First-principles data

| Compound | Space group | System | lab value | Functional | Remark | Result |
|---|---|---|---|---|---|---|
| Ti2NP | R3m | on the lattice of Ti2NAs | - | DFT-LDA | - | DOS near E_F (about ±0.2 eV) 0.156 states/eV per atom; mean Fermi speed 3.673 10⁵ m/s |
| tetragonal Ag1 In1 Te2 | I4̄2m, No. 121 | ε_biax = +1% in the (110) plane, all other strains zero | unstrained Ag1 In1 Te2 (I-42d): smallest direct gap = 1.12 eV (300 K, absorption) | HSE | - | calculated direct band gap 1.694 eV |
| ZnGa₂O₄ spinel | - | [111] axis strained uniaxially by -0.5% | - | PET-OMat-S (machine-learned potential) | - | V/N 10.8 Å³ per atom |
| tetragonal Ag1 Rh2 Y3 | P4/mmm, No. 123 | - | - | r²SCAN | - | theoretical density 7.557 g/cm3; ⟨d_NN⟩ 2.982 Å; unit cell dimension a 3.417 Å; unit-cell parameter c 10.93 Å; first-shell ⟨d⟩ at the Y site 3.143 Å |
| monoclinic Ag2 As1 Ba1 Ca1 P1 | C2/m, No. 12 | - | - | r²SCAN | - | calculated VBM–CBM gap 0.33 eV |
| rhombohedral Cd1 F6 Ir1 | R3̄, No. 148 | - | - | HISS | - | maximum local spin moment 0.656 Bohr magnetons |
| orthorhombic Al3 B1 P4 | Pmm2, No. 25 | - | - | GFN1-xTB (tight binding) | - | V/N 19.0 Å³ per atom |
| orthorhombic C1 Hf2 N3 Ta2 | Pmmm, No. 47 | - | - | r²SCAN | - | ΔH_f -1.37 eV/atom |
| hexagonal Cu2 Mg1 Y1 | P6₃/mmc, No. 194 | - | - | MS-B86bl | - | ΔH_f -0.22 eV/atom |
| tetragonal Au1 Zn3 Zr4 | P4/mmm, No. 123 | - | - | HSEsol | - | calculated VBM–CBM gap 0.00 eV |
| tetragonal ordered Ta₀.₅Nb₀.₅Mo | P4/mmm, No. 123 | - | - | PET-OMAD-S (machine-learned potential) | - | V/N 16.3 Å³ per atom |
| cubic Al1 Co1 Ir1 Nb1 | F4̄3m, No. 216 | - | - | HSE | - | isotropic shear modulus μ (Hill approximation) 103.9 GPa; VRH-averaged elastic modulus E 269.9 GPa; elastic modulus C11 307.9 GPa; elastic modulus C12 180.9 GPa; elastic modulus C44 144.6 GPa; maximum local spin moment 1.868 Bohr magnetons |
| rhombohedral Al2 As1 In3 Sb4 | R3m, No. 160 | under 1.5 GPa | - | r²SCAN | - | lowest zone-centre optic mode frequency (negative when imaginary) 27.70 cm⁻¹ |
| trigonal Ca1 Mg2 P2 | P3̄m1, No. 164 | [0001] axis strained uniaxially by -3.6% | - | r²SCAN | - | strain energy 8.727 meV/atom; stress along the uniaxial loading direction (positive for tension) -3.554 GPa |
| MgMnNi2C | P4/mmm | - | - | r²SCAN | not the ground state | calculated VBM–CBM gap 0.00 eV |
| RbKTl2BrCl3 | Pm | - | - | EV93 | - | ε_∞ (isotropic average) 2.934; orientationally averaged refractive index in the long-wavelength limit 1.713 |
| InGaSeTe | P3m1 | -1.5% biaxial strain in the (0001) plane | - | r²SCAN+D4+SOC | - | V/N 29.7 Å³ per atom |
| AgRu7 | P4/mmm | - | - | HSE12 | - | elastic modulus C33 395.1 GPa; elastic modulus C44 154.1 GPa; isotropic Poisson ratio (VRH) 0.260; longitudinal sound velocity v_l (polycrystalline) 6.296 km/s; polycrystalline shear wave velocity 3.588 km/s; θ_D^el 495.9 K |
| LaSc3S4 | Pm-3m | - | - | HSE12 | - | DOS near E_F (about ±0.2 eV) 0.434 states/eV per atom |
| rhombohedral ordered Sc₀.₅In₀.₅N | R3̄m, No. 166 | under 6 GPa | - | r²SCAN | - | V/N 11.7 Å³ per atom |
| monoclinic In3 Pt2 | C2/m, No. 12 | - | - | HSE | - | DOS near E_F (about ±0.4 eV) 0.195 states/eV per atom |
| Mg2Sc6CO | Fm-3m | - | - | HSE | - | isotropic Poisson ratio (VRH) 0.221; longitudinal sound velocity v_l (polycrystalline) 7.468 km/s; polycrystalline shear wave velocity 4.467 km/s; θ_D^el 553.5 K |
| Zr2AgAuZn2 | P-6m2 | at 5 GPa | - | HISS | - | lowest zone-centre optic mode frequency (negative when imaginary) 87.39 cm⁻¹ |
| orthorhombic Al1 As2 Ga3 P2 | Fmm2, No. 42 | - | - | WC | - | V/N 21.7 Å³ per atom |
| cubic Au3 Se4 Ta1 | P4̄3m, No. 215 | - | - | DD-r²SCANH | - | calculated VBM–CBM gap 1.35 eV |
| Mg3GeS4 | I-42m | - | - | WC | - | ΔH_f -1.04 eV/atom |
| rhombohedral Fr1 I2 K1 | R3̄m, No. 166 | -1.5% equibiaxial strain in (0001) | - | r²SCAN | - | V/N 52.2 Å³ per atom |
| cubic Cs3 H1 O4 Se1 | P4̄3m, No. 215 | in the Cs₃SO₄H lattice | - | GGA-PBEsol | - | calculated direct band gap 1.974 eV |
| tetragonal Co1 Ga2 Se4 | I4̄2m, No. 121 | -0.75% equibiaxial strain in (001) | - | r²SCAN+rVV10 | - | net magnetic moment μ 0.00 μ_B/atom |
| W2IrRu | I4/mmm | - | - | HSE | - | calculated VBM–CBM gap 0.00 eV |
| B2 PdCu | Pm3̄m, No. 221 | - | - | SCAN | - | DOS near E_F (about ±0.2 eV) 0.954 states/eV per atom; mean Fermi speed 3.218 10⁵ m/s |
| trigonal Al3 In3 P2 Sb4 | P3m1, No. 156 | - | - | HSE | - | elastic modulus C33 120.4 GPa; elastic modulus C44 25.08 GPa; isotropic Poisson ratio (VRH) 0.273; Vickers hardness predicted by an empirical model 4.571 GPa; longitudinal sound velocity v_l (polycrystalline) 4.563 km/s; polycrystalline shear wave velocity 2.549 km/s |